DFT results

vdW-DF2 predicts that alpha-titanium aluminum carbide 312 (remark: the same as without the splitting, since it is a metal in vdW-DF2) has a maximum phonon frequency at Γ with the non-analytical term correction of 616 cm-1.